First-principles data

Crystal & Symmetry & System & Functional & Remark & Result \\
\hline
a-InGaZnO$_4$ model prepared by cooling at 270 K/ps & - & O atom (bonded to 1 In, 2 Ga and 1 Zn at 1.86 to 2.43 Å), pristine, quenched model 8 & LAK on r2SCAN geometries & such values missed their lab check; a learned potential made the glass & C_Q(¹⁷O) 3.16 MHz \\
amorphous Si$_2$N$_2$O functionalized with NH$_2$ at 1.7/nm², OH at 3.4/nm² and NH at 3.4/nm² & - & reaction N-H* + Hf(NMe2)4 → N-Hf(NMe2)3* + HNMe2 (Hf(NMe2)4 = tetrakis(dimethylamido)hafnium), 1.18 nm² periodic slab, gas held at 10 Pa & transition-state theory on optB88-vdW//r2SCAN+rVV10 & r2SCAN+rVV10 missed its lab check on sticking probabilities; crowded by its periodic images; its edge-sharing tetrahedra may be unusually reactive; one patch of a glass that a learned potential made; the adsorbed molecule has a nearly broken bond; the saddle may be that of another motion; the slab has a lower form; with estimated vibrations & log10 of the net turnover frequency in s⁻¹ at 150 °C, neglecting competing reactions 2.6; log10 of the net turnover frequency in s⁻¹ at 250 °C, neglecting competing reactions 0.3; log10 of the net turnover frequency in s⁻¹ at 350 °C, neglecting competing reactions -1.2; log10 of the net turnover frequency in s⁻¹ at 450 °C, neglecting competing reactions -2.3 \\
gaseous cyclohexanone & - & - & PBE0-D3(BJ)//ωB97X-D3(BJ) & - & ionization energy without geometry relaxation 9.01 eV; ionization energy (adiabatic) 8.82 eV \\
GaSb & #216 & substitutional Tl on the Ga site at the (111) intrinsic stacking fault, q = 0 & PBEsol on r2SCAN geometries & not checked against measurements & segregation energy at the site closest to the fault plane (negative = bound) -0.026 eV \\
O vacancy with added N near the interface of monoclinic HfO2(001) on amorphous SiO2 & - & 0.2 Å from interface 1, on the monoclinic HfO$_2$ side & HSE06 & one site in one model; a metastable level; this method missed its lab check & 0/-1 transition energy with respect to the valence-band top of monoclinic HfO$_2$ 2.17 eV \\
the reaction Al(CH2CHCH2)(N(CH3)2)* → Al(CH2CHCH2)* + N(CH3)2* on Al/Co-terminated CoAl(110) & - & - & harmonic transition-state theory on RPBE//rev-vdW-DF2 & - & log10 k$_f$(200 °C) in s⁻¹ 4.5; log10 k$_f$(300 °C) in s⁻¹ 6.1; log10 k$_f$(400 °C) in s⁻¹ 7.2; log10 of the site-normalized backward rate constant in s⁻¹ at unit coverages, 300 °C 9.7 \\
H at an interstitial site in amorphous In-Ga-Zn oxide (In:Ga:Zn = 3:2:1 at. ratio) & - & S7 (174-atom structural model) & DD-PBE0 + transition-state theory with r2SCAN prefactors & a learned potential made the glass; the activation energy is too high, to judge by measurements & E$_a$ from an Arrhenius fit of the defect diffusivity over 100–400 °C, charge state +1 1.37 eV; log10 of the Arrhenius prefactor of the diffusivity in cm²/s for charge +1 between 100 and 400 °C -0.7 \\
hydrogenated a-SiCN containing 21 atom % H (Si$_{46}$N$_{32}$C$_{26}$H$_{28}$ supercell) & - & one triplet O2 molecule, lowest-energy interstitial site of one cell, centre 2.49 Å from the nearest pristine host atom, shortest contact with the host O···H 2.44 Å, static configuration & r2SCAN+rVV10 & the glass is a bond-switching model; the search can miss sites where the gas takes an electron or reacts; for the intact gas, which may also react with the glass & overall charge on the molecule by Bader partitioning -0.06 e; ratio of the molecule's spin magnetic moment to its gas-phase value 0.98; bond length r of the molecule 1.228 Å; max. glass-atom displacement 0.09 Å; strain energy of the glass network 0.00 eV \\
Ir & #225 & vacancy-assisted cobalt migration, on the Ir sublattice, in a pair with one Ir vacancy & PBEsol on r2SCAN geometries & - & magnetic moment of Co at the transition state 0.63 Bohr magnetons \\
bare NiAl(110) & - & surface Al atom (bonded to 6 Ni and 4 Al, and to O of the adsorbate; 0.1 Å above the adsorbate-free surface's top heavy atom; one of 2 alike) beside reacted CO2 (split into O (on Al and Ni) and CO (on Ni)), coverage 1.08 per nm² & PBEsol ΔSCF on r2SCAN+rVV10 geometries & its lab check passed, but had no case like this; other products may be lower & binding energy offset of the aluminum 2p3/2 photoemission peak from the substrate's own peak 0.40 eV \\
bare CoSi2(111), ending in a Si-Co-Si trilayer & - & surface Si atom (bonded to 3 Co and 3 Si, and to C of the adsorbate; level with the adsorbate-free surface's top heavy atom) beside reacted ZnMe2 (split into CH3Zn (on Co) and CH3 (on Si)), coverage 0.91 per nm² & RPBE ΔSCF on r2SCAN+rVV10 geometries & its lab check passed, but had no case like this; other products may be lower & Si 2p3/2 core-electron binding energy (CEBE) from E$_F$ on a scale anchored to one measured line 99.07 eV; binding energy offset of the silicon 2p3/2 photoemission peak from the substrate's own peak -0.43 eV \\
quartz (SiO$_2$) & #154 & C$_\text{Si}$-As$_\text{Si}$ associate, charge 0, spin 1/2, about C1 symmetry, nucleus: O with 1 C at 1.38 Å and 1 As at 1.90 Å, 1.9 Å from the atom with the most spin & PBEsol on HSE06 geometries & this charge is never the stable one & ¹⁷O isotropic hyperfine coupling constant -78.4 MHz; anisotropic ¹⁷O hyperfine coupling constant b (A∥ = a + 2b) -45.6 MHz; ¹⁷O quadrupole coupling constant -8.87 MHz; integrated spin magnetization in the atom's Voronoi volume 0.257 electrons \\
polar orthorhombic (Pca21) ZrO$_2$ with Al on 6.25% of the cation sites and compensating vacancies on 1.56% of the O sites & - & (111) film, 0% biaxial strain, Zr$_{30}$Al$_2$O$_{63}$ SQS cell, homogeneous polarization switching via Pbcm with O crossing the cation planes & r2SCAN & the same calculation in r2SCAN+rVV10 missed its lab check; real films switch at far lower fields & intrinsic coercive field from the maximum slope of the switching path, forward 16.6 MV/cm; intrinsic coercive field from the maximum slope of the switching path, backward 14.1 MV/cm \\
SiHCl$_3$ over Ru(0001) partly covered by a (2×2) O adlayer of one-quarter monolayer in hcp threefold hollows & - & coverage 0.99 per nm², reacted: split into SiCl2 (on O and Ru), H (on Ru) and Cl (on Ru), 1 Si-H and 1 Si-Cl bonds opened & vdW-DF2 & not checked against measurements & energy change on reactive adsorption of the gas-phase molecule (negative if exothermic) -1.44 eV \\
bare (100) face of TiN & - & reaction [C2F3O2]* + MoO2Cl2 → Cl* + [C2F3O2]MoO2Cl* at a full inhibitor layer of CF3COOH (bound by CF3COOH → C2O2F3* + ½ H2; 5.6 per nm²), less one molecule per cell,, 1.78 nm² of surface per supercell & r2SCAN+rVV10 & not checked against measurements; an unconfirmed saddle & apparent activation energy relative to the separated reactants 1.19 eV; activation barrier from the adsorbed state 3.28 eV \\
fluorinated bixbyite Y$_2$O$_3$(111) surface (9.3 F/nm²) & - & surface Y atom (bonded to 4 O and 3 F; 1.3 Å below the surface's top heavy atom; one of 8 alike) & PBEsol ΔSCF on r2SCAN+rVV10 geometries & its lab check passed, but had no case like this; one of several forms of this termination; its calibration, in a metal, may not carry over; less sure for a transition metal in a compound & Y 3d5/2 core-electron binding energy (CEBE) relative to vacuum after calibration to a single measured line 161.78 eV \\
amorphous GaZnO_x (Ga/Zn = 5/1) & - & Zn atom (neighbours O at 1.94, 1.94, 2.07 and 2.20 Å; nearest metal Ga at 3.12 Å; 2.19 Å from the defect) at an O vacancy (charge +1; the missing O was bonded to 3 Ga and 1 Zn; nearest metals Ga at 1.6 Å, Zn at 2.2 Å, Ga at 2.5 Å, Ga at 2.5 Å and Ga at 3.2 Å) & LAK on r2SCAN geometries & a learned potential made the glass; this form is never the stable one in HSE06 & s-orbital spin population in the atom's PAW sphere 0.001 electrons; atomic p spin population (PAW sphere) 0.001 electrons; spin-up minus spin-down d occupation in the atom's PAW sphere 0.007 electrons \\
polar orthorhombic (Pca21) ZrO2 with Ge on 6.25% of the cation sites and uncompensated vacancies on 1.56% of the O sites & - & stress-free, one quasi-random Zr30Ge2O63 cell, uniform polarization reversal through the tetragonal structure & PBEsol & the same calculation in r2SCAN+rVV10 missed its lab check; real films switch at far lower fields & intrinsic coercive field from the maximum slope of the switching path, forward 8.7 MV/cm; intrinsic coercive field from the maximum slope of the switching path, backward 7.9 MV/cm \\
O in place of one N atom 2.4 Å below the N-terminated ε-TaN(10-11) surface & - & - & rev-vdW-DF2 & metastable, as the impurity lies lower away from the site & O z-coordinate relative to the top atoms of the clean slab (positive towards vacuum) -2.37 Å; off-centre displacement of the oxygen atom 0.02 Å; closest oxygen–tantalum contact distance 2.05 Å; Bader charge of the oxygen atom -1.29 e; largest shift in a host atom's position 0.06 Å \\
polar orthorhombic (Pca21) ZrO$_2$ with Ti on 12.5% of the cation sites & - & biaxially strained (+2%) (001) film, one Zr$_{28}$Ti$_4$O$_{64}$ special quasi-random supercell, monodomain state, direction 1 the long axis and direction 3 the polar axis, with P measured from fluorite & LDA & not checked against measurements & piezoelectric tensor element e33 -2.69 C/m²; piezoelectric tensor element e31 -3.62 C/m²; piezoelectric tensor element e32 -2.73 C/m²; piezoelectric tensor element e15 -0.52 C/m²; piezoelectric tensor element e24 0.69 C/m² \\
gas-phase fragmentation reaction [TaF(NH$_2$)]⁺ → [NH$_2$]⁺ + TaF & - & - & ωB97M-V//ωB97X-D3(BJ) & not checked against measurements; a ground state's spin is unsure & reaction energy for dissociation at 0 K 8.27 eV \\
symmetric TaN(001)/a-Al$_2$O$_3$/TaN(001) capacitor structure & - & the stack's interface 2 & HSE06 & one small model of the interface; this method failed its lab check & electron Schottky barrier height at the metal/oxide interface 0.92 eV \\
gas-phase dissociation 2-C5F8⁺ → CF3CFCCCF3 + F⁺ & - & parent molecule: octafluoro-2-pentyne & ωB97M-V//ωB97X-D3(BJ) & not checked against measurements & reaction energy for dissociation at 0 K 10.18 eV \\
loss of one Cl atom from adsorbed NbCl$_4$ to the surface, forming NbCl$_3$* and Cl*, on Si-terminated NbSi$_2$(10-12) & - & - & RPBE//rev-vdW-DF2 & the saddle is mainly another motion than the bond's breaking & reaction barrier measured from the adsorbed reactant 0.05 eV \\